zirconium titanate (space group Cmmm), (100) in-plane biaxial strain of +1.6%; GGA-PBE; longest distance from Ti to its first shell of neighbours: 2.041 Å; strain normal to the (100) plane: -0.742 %
HfTi2Ta3N6 (space group Pmm2), +0.75% [001] uniaxial strain; GGA-PBE; longest distance from Ti to its first shell of neighbours: 2.274 Å; mean transverse strain: -0.222 %
TiAl2 (space group Cmmm), +2.4% uniaxial strain along [100]; GGA-PBE; longest distance from Ti to its first shell of neighbours: 3.046 Å; mean transverse strain: -0.550 %
TiIr2NbO8 (space group Cmmm), under 4 GPa pressure; r2SCAN meta-GGA; longest distance from Ti to its first shell of neighbours: 1.988 Å; change in volume: -1.456 %
CaTiCl5 (space group C2/c), -0.75% uniaxial strain along [001]; GGA-PBEsol; longest distance from Ti to its first shell of neighbours: 2.432 Å; mean transverse strain: 0.200 %
TiSi2O6 (space group C2), +0.75% biaxial strain in the (001) plane; GGA-PBE; longest distance from Ti to its first shell of neighbours: 1.817 Å; strain normal to the (001) plane: -0.255 %
HfTi2C3 (space group C2/m), +2% uniaxial strain along [100]; GGA-PBE; longest distance from Ti to its first shell of neighbours: 2.244 Å; mean transverse strain: -0.423 %
TiTaRe2 (space group Pmmm), (010) in-plane biaxial strain of -1%; GGA-PBEsol; longest distance from Ti to its first shell of neighbours: 2.712 Å; strain normal to the (010) plane: 0.892 %
CuCoTiO4 (space group Imma), -1.5% biaxial strain in the (001) plane; GGA-PBEsol; longest distance from Ti to its first shell of neighbours: 1.972 Å; strain normal to the (001) plane: 1.956 %
TiSnS4 (space group Pc), (001)-plane biaxial strain: +2.4%, cell clamped out of plane; GGA-PBEsol (remark: doubtful); longest distance from Ti to its first shell of neighbours: 2.931 Å
TiCo2NiSi2 (space group Pmc21); GGA-PBEsol; longest distance from Ti to its first shell of neighbours: 2.729 Å
Ti10Ge5Si (space group Amm2); GGA-PBEsol; longest distance from Ti to its first shell of neighbours: 3.273 Å
lanthanum dititanate (space group Cmc21), (001) in-plane biaxial strain of +3%; r2SCAN meta-GGA; longest distance from Ti to its first shell of neighbours: 2.152 Å
hafnium titanate (space group C2), (001) in-plane biaxial strain of +1%; GGA-PBEsol; longest distance from Ti to its first shell of neighbours: 2.114 Å; strain normal to the (001) plane: -1.212 %
Ti3MoSi3Ge (space group Pm), (001) in-plane biaxial strain of +2%; GGA-PBEsol; longest distance from Ti to its first shell of neighbours: 2.975 Å; strain normal to the (001) plane: -1.741 %
Na2TiO3 (space group C2/c), +1% uniaxial strain along [001]; GGA-PBEsol; longest distance from Ti to its first shell of neighbours: 2.014 Å; mean transverse strain: -0.114 %
NbWTi2O8 (space group Immm), +3% [100] uniaxial strain; r2SCAN meta-GGA; longest distance from Ti to its first shell of neighbours: 2.001 Å; mean transverse strain: -0.955 %
HfNbTi2Si4 (space group Pmm2), under 6 GPa pressure; GGA-PBE; longest distance from Ti to its first shell of neighbours: 2.925 Å; change in volume: -4.264 %
Ti2GeSi3 (space group C222); r2SCAN meta-GGA; longest distance from Ti to its first shell of neighbours: 2.811 Å
Zr2TiGeO8 (space group Cm), (100) in-plane biaxial strain of +1%; r2SCAN meta-GGA; longest distance from Ti to its first shell of neighbours: 2.400 Å; strain normal to the (100) plane: -0.915 %
TiCuAl4 (space group Amm2); GGA-PBE; longest distance from Ti to its first shell of neighbours: 2.866 Å
TiO2-II (space group Pbcn), -0.5% biaxial strain in the (010) plane; GGA-PBEsol; longest distance from Ti to its first shell of neighbours: 2.086 Å; strain normal to the (010) plane: 0.527 %
TiIrO4 (space group Cmmm), -1% [001] uniaxial strain; GGA-PBEsol; longest distance from Ti to its first shell of neighbours: 1.974 Å; mean transverse strain: 0.347 %
TiPtSi (space group Pnma); GGA-PBE; longest distance from Ti to its first shell of neighbours: 3.377 Å
CaTi2O5 (space group Pmmn), at 5 GPa; GGA-PBE; longest distance from Ti to its first shell of neighbours: 2.044 Å; change in volume: -8.140 %
TiTaO4 (space group Cmmm), (100) in-plane biaxial strain of +0.5%; GGA-PBEsol; longest distance from Ti to its first shell of neighbours: 2.029 Å; strain normal to the (100) plane: -0.177 %
Hf3Zr3Ti2O16 (space group C2), (010) in-plane biaxial strain of -0.5%; GGA-PBE; longest distance from Ti to its first shell of neighbours: 1.921 Å; strain normal to the (010) plane: 0.345 %
MgLa2TiO6 (space group P21/c), +1.5% biaxial strain in the (001) plane; GGA-PBE; longest distance from Ti to its first shell of neighbours: 2.012 Å; strain normal to the (001) plane: -1.117 %
TiMoSe4 (space group Pmma), under 2 GPa pressure; PBE+D3(BJ); longest distance from Ti to its first shell of neighbours: 2.573 Å; change in volume: -3.528 %
C54 TiSi2 (space group Fddd), +3% biaxial strain in the (001) plane; GGA-PBEsol; longest distance from Ti to its first shell of neighbours: 2.821 Å; strain normal to the (001) plane: -0.879 %
Zr2TiSnS8 (space group C2/m), (100) in-plane biaxial strain of +2.4%; GGA-PBE; longest distance from Ti to its first shell of neighbours: 2.472 Å; strain normal to the (100) plane: -2.270 %
Hf3Ti5N8 (space group P2/m), (001) in-plane biaxial strain of +2%; r2SCAN meta-GGA; longest distance from Ti to its first shell of neighbours: 2.249 Å; strain normal to the (001) plane: -1.376 %